Calculated properties

CoCp(CO)2 adsorbed on Co/Si-terminated CoSi(100) precovered with 5.1 I per nm², 1.56 nm² cell / rev-vdW-DF2 (remark: this method missed its lab check on clean surfaces) / adsorption energy E_ads (negative = bound): -0.57 eV / ΔE_ads relative to the clean surface (positive = weaker adsorption): 1.65 eV
SiMe3(NHSiMe3) adsorbed on bare rutile TiO2(110), coverage 0.87 × 10¹⁴ cm⁻², molecular state / ωB97M-V//r2SCAN+rVV10 (remark: not checked against measurements; depends on the slab's thickness) / adsorption energy (negative if bound): -1.51 eV
NF3/Cu2O(111), clean surface, coverage 0.81 × 10¹⁴ cm⁻², molecular state / HSE06-D3//r2SCAN+rVV10 (remark: not checked against measurements; at best metastable, as a reacted form is lower in r2SCAN+rVV10) / adsorption energy (negative if bound): -0.44 eV
dimethylaminotrimethylsilane adsorbed on the bare (110) surface of GaP, coverage 0.80 × 10¹⁴ cm⁻², molecular state / rev-vdW-DF2//r2SCAN+rVV10 (remark: the same calculation in r2SCAN+rVV10 missed its lab check) / adsorption energy (negative if bound): -0.91 eV
Nb(CH3)3Cl2 adsorbed on the N(CH3)2-precovered Si-terminated NbSi2(10-12) surface (3.3 N(CH3)2/nm²), lateral cell area: 1.53 nm² / rev-vdW-DF2 (remark: this method missed its lab check on clean surfaces; the layer rearranges into a higher form than its reference, and a lower one may exist; the search may have missed a lower arrangement of the layer) / adsorption energy E_ads (negative = bound): -0.86 eV / ΔE_ads relative to the clean surface (positive = weaker adsorption): 0.85 eV
surface-bound HCN on aluminum-terminated NiAl(100) / optB88-vdW//rev-vdW-DF2 (remark: the same calculation in rev-vdW-DF2 missed its lab check) / adsorption energy E_ads (negative = bound): -2.52 eV / formation energy E_f with respect to gaseous CH4, NH3 and H2: 0.58 eV
Rh(acac)3 on RhAl(110) with a mixed Al/Rh termination, acac: acetylacetonate / rev-vdW-DF2 (remark: this method missed its lab check) / adsorption energy E_ads (negative = bound): -1.55 eV
Mo(acac)3 adsorbed on Mo(110) precovered with 6.8 NH per nm², 1.75 nm² cell, acac: acetylacetonate / RPBE//rev-vdW-DF2 (remark: the same calculation in rev-vdW-DF2 missed its lab check on clean surfaces) / adsorption energy E_ads (negative = bound): 1.38 eV / ΔE_ads relative to the clean surface (positive = weaker adsorption): 3.37 eV